Calculations on La2Pt3InGa4 (space group C222) with r²SCAN yield a lattice parameter a of 6.143 Å, a unit-cell edge length b of 6.174 Å and a unit cell dimension c of 10.71 Å. With AM05, we obtain for a P dopant on a N site in ZrTiN (space group Pmmn, No. 59) (on 1 of 8 sublattice sites) a density of states within about 0.4 eV of the Fermi energy of 0.691 states/eV per atom. With r²SCAN, we obtain for a thin (101)-oriented layer of Mg4GaSn (parent-cubic {111} orientation, thickness of about 11 Å, with replacement of the outermost magnesium by cadmium) (remark: doubtful) a density of states within about 0.2 eV of the Fermi energy of 0.412 states/eV per atom. With r2SCAN+D3(BJ), we obtain for the (0 0 1) surface plane of ScAgTe2 (space group P-421m, No. 113) (d_slab = 9.1 Å) an IP of 5.55 eV. With r²SCAN, we obtain for an Al dopant on an As site in Sc4GeAsTe2 (space group P2/m, No. 10) (on 1 of 4 sublattice sites) a lattice parameter a of 6.943 Å, a unit-cell edge length b of 4.013 Å, a unit cell dimension c of 7.084 Å, a mean distance between the dopant and its 6 nearest neighbours of 2.780 Å and a relative change in mean atomic volume of 0.802 %. Calculations on ordered Cs0.5K0.5CaSb (space group P4mm, No. 99) with vdW-DF2 yield an electron band mass of 0.21 mₑ. Calculations on a W dopant on a Mo site (14-fold site) in Mo3Cr (space group P4/mmm, No. 123) (on 1 of 24 sublattice sites) with PBEsol yield an energy of substitution of -0.02 eV. Calculations on a Cd dopant on an Al site in lithium aluminium oxide (LiAlO2) (space group I41/amd, No. 141) (on 1 of 10 sublattice sites) with BEEF-vdW yield a total spin magnetic moment of the cell of 0.999 μB and a maximum atom-resolved spin moment of 0.202 μB. Calculations on Ga5N3S3 (space group Pmm2, No. 25) with PET-OMAD-S (machine-learned potential) yield a θ_D from the mean sound velocity of 479.2 K. Calculations on the (100) surface of MoSi2-type Au2Al (space group I4/mmm) (11.7 Å film) with PBEsol yield an E_surf of 1.40 J m⁻². With HISS, we obtain for Sn2GeSSe5 (space group P3m1, No. 156) a theoretical maximum bandgap in the neighbourhood of the Fermi energy of 0.783 eV and a theoretical occupied-unoccupied gap of 0.783 eV. With PBEsol, we obtain for a Se dopant on an As site (site 1 of 2) in ordered InP0.5As0.5 (space group R3, No. 146) (on 1 of 8 sublattice sites) a theoretical occupied-unoccupied gap of 0.000 eV. With HSE06, we obtain for a P dopant on a Si site (next to 2 Ge and 2 Si) in Sn5Ge3Si4 (space group Pm, No. 6) (on 1 of 8 sublattice sites) an energy of substitution of 0.51 eV. With SOGGA, we obtain for the neutral Pt self-interstitial in CaPt2B2C (space group I4/mmm, No. 139) (30-atom cell, chemical potentials of the pure elements) (remark: doubtful: it includes the strain energy of another functional's geometry) a formation energy of 2.58 eV. Calculations on a La dopant on an Y site (13-fold site) in Y4Rh3Au (space group P4/mmm, No. 123) (on 1 of 16 sublattice sites) with PBEsol yield a density of states within about 0.4 eV of the Fermi energy of 0.567 states/eV per atom. Calculations on the (11-20) surface plane of Co2AgCu (space group R3m, No. 160) (d_slab = 7.8 Å) with r2SCAN+rVV10 yield a density of states within about 0.2 eV of the Fermi energy of 0.575 states/eV per atom, a DOS spin polarization near E_F of -43.89 % and a maximum atom-resolved spin moment of 2.115 μB.